Relaxed structures from a DFT study of Ba on Al's site in Al7BN8 (Cm)

They can include metastable forms and reference structures, such as a clean host or a free molecule. Learned potentials proposed many of the starting structures, and made any amorphous part.

A periodic cell (Al41B6BaN48, atomic moments summing to 0.7 μB), relaxed in r2SCAN with forces of up to 0.23 eV/Å left:
96
Lattice="9.7657 0 0.0055 4.8829 -9.1373 0.0027 -0.0177 0 -10.5579" pbc="T T T"
Al 4.998 -6.122 -10.531
N 12.902 -6.092 -10.537
Al 9.757 -6.008 -10.535
Al 4.878 -3.121 -10.534
N 8.021 -3.046 -10.54
Al 9.881 -3.014 -10.529
N 2.782 0 -10.467
Al 9.716 0 -10.432
N 7.895 -0.001 -10.142
Al 2.497 -4.592 -9.65
N 5.455 -7.6 -9.571
Al 7.308 -7.614 -9.579
N 5.509 -4.612 -9.643
Al 7.377 -4.544 -9.647
N 10.394 -4.525 -9.638
Al 2.433 -1.525 -9.582
N 10.345 -1.537 -9.568
Al 12.324 -7.506 -9.467
Al 7.432 -1.632 -9.473
N 10.471 -7.248 -9.41
N 5.585 -1.873 -9.423
Al 4.972 -4.597 -7.865
Al 9.855 -4.538 -7.86
N 7.921 -7.737 -7.758
Al 4.952 -7.586 -7.802
Al 9.834 -7.563 -7.76
N 3.056 -4.672 -7.809
N 7.941 -4.468 -7.806
Al 4.956 -1.574 -7.772
Al 9.835 -1.55 -7.8
N 3.042 -1.401 -7.759
N 12.823 -7.408 -7.656
N 7.941 -1.731 -7.661
N 5.705 -9.136 -6.995
N 5.558 -6.081 -6.959
Al 7.386 -6.081 -6.963
N 10.61 -6.015 -6.967
Al 2.504 -3.057 -6.966
N 5.727 -3.121 -6.969
B 7.361 -3.08 -6.952
N 10.441 -3.054 -6.955
B 2.457 -0.002 -6.986
N 5.554 0.001 -7.034
Al 7.394 -0.001 -7.012
B 12.244 -6.059 -6.948
N 12.776 -6.035 -5.372
N 7.893 -3.105 -5.376
N 2.993 -0.001 -5.398
Al 4.899 -6.09 -5.253
Al 9.872 -6.011 -5.279
Al 4.989 -3.128 -5.281
Al 0.124 0 -5.255
Al 4.889 -0.001 -5.324
N 8.012 -0.001 -5.272
N 8.009 -6.08 -5.232
N 3.126 -3.058 -5.235
Al 9.782 -3.048 -5.25
N 10.372 -7.573 -4.504
Al 12.247 -7.6 -4.482
N 5.488 -1.564 -4.506
Al 7.363 -1.541 -4.485
N 5.518 -7.6 -4.356
Al 7.384 -7.593 -4.38
Al 2.501 -1.546 -4.383
N 10.4 -1.537 -4.354
N 5.503 -4.609 -4.309
Al 7.378 -4.61 -4.328
Al 2.496 -4.529 -4.331
N 10.386 -4.529 -4.307
Al 9.821 -7.537 -2.757
Al 4.938 -1.603 -2.757
N 12.845 -7.73 -2.647
Al 4.979 -7.625 -2.589
Al 9.863 -1.513 -2.586
N 7.964 -1.412 -2.65
N 7.927 -7.519 -2.518
N 7.929 -4.692 -2.488
Al 4.963 -4.562 -2.546
Al 9.847 -4.576 -2.544
N 3.046 -4.45 -2.491
N 3.043 -1.624 -2.521
N 5.893 -0.002 -2.458
B 7.321 -0.004 -2.436
N 5.721 -6.099 -1.725
B 7.35 -6.085 -1.687
N 10.429 -6.139 -1.716
Al 12.277 -6.13 -1.695
B 2.468 -3.055 -1.689
N 5.546 -3.001 -1.719
Al 7.393 -3.01 -1.698
N 10.603 -3.038 -1.722
N 0.568 0 -1.675
Al 2.407 -0.002 -1.684
Ba 10.079 -9.13 -0.221
N 7.888 -6.104 -0.117
N 3.007 -3.035 -0.122

A periodic cell (Al41B6BaN48, charge +2, atomic moments summing to 2.2 μB), relaxed in r2SCAN with forces of up to 0.34 eV/Å left:
96
Lattice="9.7657 0 0.0055 4.8829 -9.1373 0.0027 -0.0177 0 -10.5579" pbc="T T T"
N 8.026 -3.052 -10.552
N 7.615 -9.136 -10.494
Al 14.556 -9.135 -10.467
N 12.703 -9.135 -10.139
N 5.431 -7.62 -9.59
Al 7.284 -7.574 -9.574
Al 2.494 -4.594 -9.648
N 5.509 -4.603 -9.643
Al 7.378 -4.54 -9.645
N 10.391 -4.529 -9.641
Al 2.4 -1.56 -9.577
N 10.313 -1.513 -9.587
Al 12.392 -7.467 -9.454
Al 7.508 -1.666 -9.457
N 10.492 -7.155 -9.382
N 5.607 -1.976 -9.386
Al 4.963 -4.602 -7.863
Al 9.847 -4.531 -7.86
N 7.916 -7.732 -7.783
Al 4.965 -7.592 -7.789
N 3.056 -4.68 -7.813
N 7.941 -4.455 -7.81
Al 9.846 -1.541 -7.786
N 3.034 -1.402 -7.786
Al 9.803 -7.56 -7.715
N 12.836 -7.412 -7.656
N 7.952 -1.723 -7.66
Al 4.92 -1.573 -7.718
N 10.434 -9.135 -7.051
N 5.712 -9.134 -6.996
B 7.329 -9.136 -6.977
Al 12.282 -9.136 -7.002
N 5.56 -6.079 -6.969
Al 7.384 -6.065 -6.966
N 10.614 -6.024 -6.988
Al 2.501 -3.069 -6.968
N 5.73 -3.108 -6.991
N 10.443 -3.052 -6.966
B 12.255 -6.057 -6.946
B 7.373 -3.078 -6.949
N 7.877 -9.136 -5.415
N 12.769 -6.034 -5.383
N 7.887 -3.101 -5.386
Al 5.001 -9.135 -5.25
Al 9.774 -9.135 -5.311
N 12.89 -9.136 -5.271
Al 4.895 -6.088 -5.26
Al 9.878 -6.018 -5.271
Al 4.995 -3.115 -5.274
Al 9.778 -3.045 -5.258
N 8.017 -6.082 -5.246
N 3.134 -3.052 -5.249
N 10.376 -7.584 -4.49
Al 12.25 -7.599 -4.475
N 5.493 -1.548 -4.493
Al 7.367 -1.536 -4.479
N 5.511 -7.596 -4.362
Al 7.378 -7.587 -4.395
Al 2.495 -1.547 -4.398
N 10.394 -1.536 -4.36
N 5.506 -4.606 -4.329
Al 7.38 -4.612 -4.34
Al 2.497 -4.523 -4.342
N 10.389 -4.526 -4.326
Al 9.818 -7.548 -2.742
Al 4.934 -1.585 -2.744
N 12.824 -7.744 -2.632
Al 4.964 -7.622 -2.602
Al 4.962 -4.557 -2.573
Al 9.844 -4.576 -2.57
Al 9.848 -1.51 -2.599
N 7.942 -1.391 -2.634
N 7.922 -7.509 -2.527
N 7.925 -4.693 -2.494
N 3.042 -4.443 -2.497
N 3.038 -1.626 -2.531
B 7.28 0 -2.396
N 10.729 -9.135 -2.303
Al 2.407 0.001 -1.76
N 5.45 -9.135 -1.672
N 5.713 -6.094 -1.74
B 7.338 -6.081 -1.719
N 10.421 -6.134 -1.718
Al 12.268 -6.124 -1.711
B 2.454 -3.054 -1.721
N 5.539 -2.998 -1.721
Al 7.385 -3.012 -1.713
N 10.596 -3.037 -1.738
N 7.871 -6.105 -0.119
N 2.987 -3.03 -0.123
Ba 10.074 -9.135 -0.012
Al 5.02 -6.115 0.002
N 12.927 -6.081 0.007
Al 9.739 -5.956 -0.027
Al 4.856 -3.178 -0.031
Al 9.903 -3.018 0.004

A periodic cell (Al41B6BaN48, charge -1), relaxed in r2SCAN with forces of up to 0.28 eV/Å left:
96
Lattice="9.7657 0 0.0055 4.8829 -9.1373 0.0027 -0.0177 0 -10.5579" pbc="T T T"
Al 4.832 -6.017 -10.512
Al 4.864 -3.002 -10.542
Al 9.916 -3.013 -10.529
N 8.06 -2.945 -10.515
Al 2.576 -1.665 -9.77
Ba 7.31 -7.751 -9.659
N 10.445 -1.434 -9.653
N 4.828 -7.617 -9.596
N 10.34 -7.577 -9.617
Al 12.407 -7.573 -9.627
Al 2.462 -4.595 -9.635
N 5.489 -4.531 -9.614
N 10.373 -4.542 -9.599
Al 7.382 -4.405 -9.611
N 5.625 -1.581 -9.615
Al 7.433 -1.517 -9.592
N 3.182 -1.803 -8.068
Al 4.976 -1.575 -7.899
Al 9.918 -7.621 -7.774
Al 4.791 -7.539 -7.777
N 3.035 -4.792 -7.793
Al 4.947 -4.557 -7.84
Al 9.847 -4.526 -7.833
N 7.938 -4.407 -7.761
N 8.022 -1.59 -7.775
Al 9.965 -1.463 -7.843
N 12.678 -7.483 -7.683
N 8.073 -7.668 -7.321
N 5.765 -9.001 -6.958
N 5.555 -6.069 -6.971
B 12.201 -6.095 -6.964
N 10.581 -6.041 -6.971
Al 2.534 -3.123 -7.039
N 5.768 -3.052 -6.99
B 7.366 -3.037 -6.955
N 10.455 -3.013 -6.983
N 5.542 -0.07 -6.982
Al 7.403 -6 -6.857
Al 7.369 -0.024 -6.937
B 7.287 -8.72 -6.653
N 12.771 -6.078 -5.373
N 7.879 -3.012 -5.383
Al 9.762 -9.122 -5.268
N 3.149 -3.063 -5.308
Al 5.014 -3.015 -5.262
Al 9.773 -3.019 -5.278
N 2.962 -0.013 -5.327
Al 5.009 -9.099 -5.199
N 12.918 -9.121 -5.223
Al 4.893 -6.06 -5.24
Al 9.888 -6.07 -5.225
N 8.013 -6.021 -5.124
N 10.429 -7.623 -4.388
Al 12.296 -7.618 -4.35
Al 2.499 -4.535 -4.39
N 10.383 -4.508 -4.351
Al 2.486 -1.604 -4.402
N 10.384 -1.527 -4.358
Al 7.416 -7.571 -4.283
N 5.529 -7.549 -4.317
N 5.494 -4.552 -4.338
Al 7.356 -4.523 -4.332
N 5.496 -1.481 -4.345
Al 7.38 -1.465 -4.347
N 8.053 -7.834 -2.632
Al 9.857 -7.658 -2.607
Al 9.824 -4.564 -2.578
N 3.036 -4.488 -2.573
Al 4.928 -4.494 -2.574
N 3.018 -1.819 -2.619
Al 4.924 -1.51 -2.562
Al 9.88 -1.501 -2.571
N 12.886 -7.714 -2.517
Al 5.055 -7.578 -2.524
N 7.89 -4.541 -2.526
N 7.977 -1.358 -2.537
N 10.692 -9.135 -1.801
N 10.412 -6.103 -1.776
Al 12.242 -6.1 -1.752
B 2.48 -3.126 -1.775
Al 2.579 -0.181 -1.797
N 5.601 -9.128 -1.668
B 12.252 -9.135 -1.75
N 5.749 -5.974 -1.655
N 10.587 -3.057 -1.739
N 5.557 -3.004 -1.699
Al 7.395 -2.908 -1.661
B 7.271 -5.57 -1.536
N 7.992 -5.679 -0.275
N 2.992 -3.186 -0.228
N 3.448 -0.45 -0.248
N 7.796 -0.026 -0.166
Al 9.833 -6.029 -0.026
N 12.772 -6.035 -0.026
Al 5.205 -0.055 -0.02
Al 9.651 -0.021 -0.021

A periodic cell (Al41B6BaN48, atomic moments summing to 0.7 μB), relaxed in r2SCAN with forces of up to 0.26 eV/Å left:
96
Lattice="9.7657 0 0.0055 4.8829 -9.1373 0.0027 -0.0177 0 -10.5579" pbc="T T T"
Al 4.855 -6.02 -10.503
Al 4.891 -3.023 -10.541
N 8.051 -2.954 -10.509
Al 9.903 -3.016 -10.53
Ba 7.344 -7.886 -9.71
Al 2.534 -1.715 -9.721
N 4.914 -7.611 -9.597
N 10.309 -7.581 -9.626
Al 12.362 -7.554 -9.613
Al 2.466 -4.599 -9.621
N 5.489 -4.527 -9.607
N 10.375 -4.543 -9.603
Al 7.379 -4.42 -9.598
N 5.622 -1.584 -9.624
Al 7.44 -1.524 -9.579
N 10.436 -1.434 -9.649
N 3.186 -1.783 -8.055
Al 4.983 -1.573 -7.895
Al 9.903 -7.614 -7.767
Al 4.805 -7.527 -7.782
N 3.034 -4.783 -7.786
Al 4.946 -4.553 -7.834
Al 9.851 -4.518 -7.829
N 7.942 -4.4 -7.757
N 8.018 -1.587 -7.768
Al 9.954 -1.459 -7.829
N 12.689 -7.476 -7.696
N 8.038 -7.658 -7.363
N 5.762 -8.997 -6.957
N 5.55 -6.058 -6.965
B 12.2 -6.088 -6.965
N 10.578 -6.041 -6.973
Al 2.532 -3.114 -7.032
N 5.769 -3.048 -6.993
B 7.366 -3.038 -6.95
N 10.455 -3.004 -6.977
N 5.536 -0.059 -6.99
Al 7.395 -5.99 -6.86
Al 7.366 -0.014 -6.94
B 7.273 -8.705 -6.661
N 12.767 -6.073 -5.373
N 7.881 -3.01 -5.378
N 7.844 -9.134 -5.337
Al 9.764 -9.116 -5.274
N 3.151 -3.057 -5.302
Al 5.019 -3.017 -5.268
Al 9.774 -3.017 -5.271
Al 5.012 -9.092 -5.198
N 12.921 -9.115 -5.227
Al 4.892 -6.054 -5.239
Al 9.888 -6.063 -5.223
N 8.014 -6.019 -5.128
N 10.428 -7.619 -4.391
Al 12.293 -7.616 -4.354
Al 2.496 -4.53 -4.389
Al 2.488 -1.592 -4.415
N 5.501 -1.477 -4.36
Al 7.384 -1.46 -4.357
Al 7.417 -7.561 -4.282
N 5.529 -7.544 -4.312
N 5.493 -4.548 -4.335
Al 7.357 -4.525 -4.325
N 10.382 -4.506 -4.344
N 10.387 -1.52 -4.35
N 8.056 -7.832 -2.622
Al 9.861 -7.654 -2.616
Al 9.827 -4.565 -2.574
N 3.034 -4.481 -2.566
Al 4.93 -4.495 -2.577
N 3.039 -1.814 -2.608
Al 4.953 -1.519 -2.591
Al 9.871 -1.504 -2.569
N 12.878 -7.715 -2.511
Al 5.045 -7.571 -2.527
N 7.89 -4.559 -2.508
N 7.973 -1.355 -2.533
Al 2.541 -0.179 -1.861
B 12.257 -9.127 -1.766
N 10.407 -6.104 -1.766
B 2.481 -3.128 -1.782
N 5.81 -0.002 -1.816
N 5.589 -9.125 -1.664
Al 12.238 -6.096 -1.743
N 5.742 -5.973 -1.656
N 10.592 -3.053 -1.734
N 5.562 -3.004 -1.702
Al 7.399 -2.917 -1.662
B 7.257 -5.577 -1.522
N 3.459 -0.523 -0.289
N 7.951 -5.726 -0.244
N 3.013 -3.166 -0.231
N 7.783 -0.005 -0.143
Al 9.808 -6.02 -0.028
N 12.788 -6.033 -0.017
Al 5.296 -0.059 -0.031
Al 9.64 -0.015 -0.013

A periodic cell (Al104B15BaN120, charge -1), relaxed in r2SCAN with forces of up to 0.12 eV/Å left:
240
Lattice="9.7746 -9.1373 5.2844 -9.7746 -9.1373 -5.2844 4.8652 -9.1373 -10.5552" pbc="T T T"
N -1.705 -20.092 -13.354
Al 0.043 -22.864 -13.143
Al -4.992 -16.686 -13.067
Al 0.077 -13.699 -13.132
Al 0.097 -16.784 -13.045
N -1.728 -16.825 -12.573
N 0.852 -21.364 -12.279
N 0.644 -18.354 -12.273
N -4.242 -15.21 -12.265
N 0.82 -15.22 -12.267
Al -2.397 -15.134 -12.14
B -2.509 -17.848 -11.888
N 2.97 -21.308 -10.667
N 2.969 -15.229 -10.672
N -1.912 -12.166 -10.671
N 3.002 -24.266 -10.584
Al 0.097 -21.316 -10.551
Al -0.033 -18.276 -10.56
Al 4.836 -24.309 -10.526
Al 4.86 -21.309 -10.541
N -1.957 -18.255 -10.521
N 3.114 -18.273 -10.541
Al -4.913 -15.207 -10.534
Al 0.103 -15.216 -10.51
Al 4.865 -15.234 -10.545
Al -0.012 -12.181 -10.549
N 3.142 -12.196 -10.527
N -1.771 -15.155 -10.419
Al 2.465 -19.761 -9.658
Al 2.48 -16.784 -9.653
N 5.542 -10.612 -9.665
N 4.789 -25.931 -9.617
Al 2.424 -22.836 -9.636
N 5.482 -22.821 -9.617
N 0.579 -19.772 -9.64
N 5.484 -19.815 -9.628
N 0.594 -16.777 -9.641
N -4.287 -16.702 -9.607
N 5.483 -16.732 -9.633
N -4.282 -13.714 -9.628
Al -2.41 -13.674 -9.58
N 0.618 -13.673 -9.623
Al 2.497 -13.677 -9.635
N 5.49 -13.741 -9.628
N 0.614 -10.701 -9.624
Al 2.48 -10.72 -9.634
Al -2.405 -16.646 -9.534
Al 0.052 -19.811 -7.861
Al 4.936 -19.785 -7.854
Al 4.952 -16.769 -7.853
Al 9.824 -16.757 -7.86
Al -4.832 -13.703 -7.853
N -6.753 -10.999 -7.909
Al -4.839 -10.684 -7.858
Al 0.081 -10.655 -7.854
Al 5.058 -10.625 -7.86
N 3.012 -22.972 -7.811
Al 4.923 -22.839 -7.845
N 7.929 -22.707 -7.781
N 7.915 -19.929 -7.785
Al 9.831 -19.817 -7.849
N 3.02 -19.692 -7.834
N 3.032 -16.877 -7.821
Al 0.08 -16.742 -7.85
N 7.916 -16.67 -7.802
N 7.903 -13.943 -7.787
N -1.836 -13.813 -7.762
Al 0.08 -13.712 -7.845
Al 4.965 -13.691 -7.85
N 3.048 -13.575 -7.79
N 3.098 -10.739 -7.807
N -1.813 -10.551 -7.807
N -1.837 -16.615 -7.741
N 2.917 -7.453 -7.687
B -7.293 -12.294 -7.072
N -3.947 -9.168 -7.06
N 0.641 -21.319 -6.998
Al 2.481 -21.332 -7.009
N 5.701 -21.316 -7.01
B 7.332 -21.292 -6.98
N 10.43 -21.324 -6.98
N 0.805 -18.282 -7.024
B 2.456 -18.305 -7.013
N 5.542 -18.285 -6.997
Al 7.385 -18.286 -6.96
N 10.576 -18.286 -7.035
N -4.057 -15.227 -7.005
B -2.422 -15.222 -6.958
N 0.67 -15.228 -6.989
Al 2.514 -15.238 -6.984
N 5.699 -15.237 -7.018
B 7.352 -15.248 -7.013
N 10.405 -15.244 -7.014
Al 7.405 -12.264 -7.027
N -4.219 -12.195 -7.005
Al -2.382 -12.169 -6.97
N 0.855 -12.179 -7.015
B 2.476 -12.19 -6.989
N 5.556 -12.17 -6.996
B -2.394 -9.155 -7.037
N 0.65 -9.151 -6.98
Al 2.477 -9.145 -6.956
N 5.754 -9.017 -6.951
N 12.65 -18.361 -5.463
N 2.976 -18.323 -5.5
N -6.785 -12.366 -5.518
N -6.383 -9.594 -5.536
N -1.895 -15.227 -5.385
N 7.897 -15.235 -5.398
N 2.987 -12.182 -5.407
N -1.888 -9.126 -5.384
N 2.964 -6.094 -5.379
N 3.129 -21.358 -5.3
Al 5.001 -21.313 -5.254
Al 0.131 -18.274 -5.256
Al 4.881 -18.276 -5.277
N 8.065 -18.283 -5.254
Al 14.508 -18.347 -5.324
N 3.147 -15.251 -5.254
Al 0.005 -15.234 -5.272
Al 5.031 -15.246 -5.259
Al 9.807 -15.248 -5.27
Al -4.886 -12.185 -5.289
N -1.705 -12.196 -5.264
Al 0.156 -12.183 -5.263
Al 4.887 -12.188 -5.287
N 7.997 -12.183 -5.269
Al -4.632 -9.238 -5.317
Al -0.006 -9.13 -5.269
Al 9.956 -18.27 -5.244
N 3.13 -9.134 -5.236
Al 4.991 -9.122 -5.201
Al 0.084 -6.098 -5.249
Al -7.196 -10.845 -4.502
Al 2.497 -19.866 -4.42
N 0.613 -19.827 -4.373
N 5.498 -19.772 -4.358
Al 7.385 -19.748 -4.355
Al 2.529 -16.804 -4.417
N 5.57 -16.784 -4.408
Al 7.428 -16.785 -4.381
N 0.638 -16.726 -4.36
N 10.467 -16.73 -4.355
Al 12.442 -16.716 -4.368
N -4.27 -13.691 -4.362
Al -2.39 -13.665 -4.374
N 0.624 -13.734 -4.359
Al 2.494 -13.748 -4.399
N 5.495 -13.684 -4.362
Al 7.388 -13.69 -4.374
N -4.126 -10.742 -4.376
Al -2.305 -10.706 -4.362
Al 2.501 -10.63 -4.362
Ba -7.363 -7.797 -4.36
N -4.375 -7.604 -4.352
Al -2.441 -7.592 -4.364
Al 2.482 -7.642 -4.351
Al 2.473 -4.551 -4.38
N 0.587 -4.55 -4.362
Al -2.363 -16.783 -4.345
N 10.334 -13.714 -4.341
N 5.472 -10.691 -4.346
Al 7.347 -10.728 -4.333
N 0.624 -10.634 -4.35
N 0.606 -7.633 -4.348
N 3.198 -17.093 -2.765
Al 4.992 -16.84 -2.637
Al 9.895 -16.764 -2.593
Al 0.166 -16.75 -2.563
Al 0.056 -13.65 -2.595
N 3.012 -13.728 -2.561
Al 4.962 -13.733 -2.584
Al 9.813 -13.692 -2.566
Al -4.768 -10.742 -2.646
Al 0.086 -10.66 -2.569
Al 4.958 -10.65 -2.563
Al 0.048 -7.608 -2.577
Al 0.061 -4.597 -2.579
N 3.03 -4.54 -2.565
N -1.785 -16.857 -2.516
N 7.979 -16.879 -2.538
N -1.835 -13.571 -2.54
N 7.903 -13.584 -2.513
N -1.807 -10.792 -2.513
N 7.907 -10.798 -2.503
N 3.045 -10.499 -2.523
N 3.036 -7.758 -2.51
Al 4.948 -7.621 -2.547
N -1.875 -7.502 -2.525
N -1.85 -4.71 -2.518
Al 2.561 -18.494 -1.827
N 5.542 -15.278 -1.768
N 0.803 -3.081 -1.753
N 0.701 -18.291 -1.694
Al 7.386 -15.259 -1.723
B 12.171 -15.252 -1.68
Al -2.407 -15.221 -1.749
N 10.552 -15.211 -1.707
N 0.861 -15.14 -1.68
B -2.42 -12.205 -1.709
N 0.671 -12.166 -1.699
N 5.694 -12.196 -1.729
B 7.333 -12.198 -1.71
Al 2.507 -12.088 -1.684
Al -2.384 -9.169 -1.71
N 0.823 -9.128 -1.729
B 2.462 -9.114 -1.721
N 5.548 -9.139 -1.704
Al 7.389 -9.142 -1.68
B -2.432 -6.08 -1.706
N 0.647 -6.107 -1.709
Al 2.49 -6.126 -1.696
Al -2.365 -3.055 -1.699
B 2.372 -14.722 -1.557
N 3.071 -14.859 -0.296
N 7.862 -12.19 -0.119
N 2.992 -9.126 -0.116
Al 4.899 -15.187 -0.05
N 7.978 -15.242 0.028
Al 5.014 -12.175 0.032
Al 9.759 -12.186 0.002
N 3.141 -12.093 0.039
Al 0.123 -9.135 0.025
Al 4.893 -9.136 0.017
N 8.03 -9.14 0.039
N 3.147 -6.144 0.021
Al 5.021 -6.102 0.033
Al 0.157 -3.057 0.017
N 5.514 -13.723 0.929
Al 7.385 -13.738 0.92
Al 2.502 -13.572 0.936
Al 2.493 -10.643 0.933
N 5.512 -10.635 0.93
Al 7.391 -10.635 0.917
Al 2.496 -7.603 0.924
N 5.527 -7.645 0.927
Al 2.51 -4.659 0.909
Al 9.863 -10.667 2.694
N 7.94 -10.559 2.747
B 7.327 -9.186 3.568
